Calculated properties

Task: estimate the HSE result for nickel on the palladium site (NiPd) (12-fold site) in YPd5Al intermetallic (space group P4/mmm) (substitution level 1/20).
Answer: density of states within about 0.4 eV of the Fermi level 0.251 states/eV per atom

Task: estimate the r²SCAN result for barium on the calcium site (BaCa) in CaSc2In3 intermetallic (space group P4/mmm) (substitution level 1/4).
Answer: density of states within about 0.4 eV of the Fermi level 0.650 states/eV per atom

Task: estimate the GGA-PBEsol result for MoIrRh3Ni3 intermetallic (space group P-4m2).
Answer: density of states within about 0.4 eV of the Fermi level 1.415 states/eV per atom

Task: estimate the GGA-PBEsol result for a neutral aluminum monovacancy (VAl) in YZn2Al2 intermetallic (space group I4/mmm) (25-atom simulation cell).
Answer: density of states within about 0.4 eV of the Fermi level 0.373 states/eV per atom

Task: estimate the HSE result for a neutral aluminum monovacancy (VAl) in SrTiPt2Al intermetallic (space group I-4m2) (25-atom simulation cell).
Answer: density of states within about 0.4 eV of the Fermi level 0.639 states/eV per atom

Q: What does r²SCAN+SOC give for Sr5Al6 intermetallic (space group P-6m2)?
A: The density of states within about 0.4 eV of the Fermi level is 0.569 states/eV per atom.

Q: What does WC give for vanadium on the aluminum site (next to 6 Al and 6 Co) in Co2Al5 intermetallic (space group P63/mmc) (substitution level 1/20)?
A: The density of states within about 0.4 eV of the Fermi level is 0.354 states/eV per atom.

Q: What does optPBE-vdW give for lithium on the palladium site (LiPd) in TaPd intermetallic (space group P4/nmm) (substitution level 1/16)?
A: The density of states within about 0.4 eV of the Fermi level is 0.730 states/eV per atom.

Q: What does HSE give for chlorine on the oxygen site (ClO) (site 6 of 8) in Hf2WTiO8 (hafnium tungsten titanium oxide) (space group Pm) (substitution level 1/16) (remark: doubtful)?
A: The density of states within about 0.4 eV of the Fermi level is 0.034 states/eV per atom, the spin polarisation near the Fermi level is 99.41 % and the net spin moment of the cell is 5 μB.

Task: estimate the HSE result for Sn substituting for Ga (next to 6 Ga and 6 Ti) in Ti3TaGa2N2 (space group P3m1) (1 in 8).
Answer: density of states within about 0.4 eV of the Fermi level 0.343 states/eV per atom

Task: estimate the HSE result for Co6MgSbAs3 (space group P-6m2).
Answer: density of states within about 0.4 eV of the Fermi level 0.255 states/eV per atom, spin polarisation near the Fermi level 4.57 % and largest spin moment on one atom 1.755 μB

Q: What does GGA-PBEsol give for a neutral nitrogen monovacancy (VN) (next to 1 Ga and 3 In) in Ga2In2N3As (space group R3m) (32-atom simulation cell)?
A: The density of states within about 0.4 eV of the Fermi level is 0.141 states/eV per atom.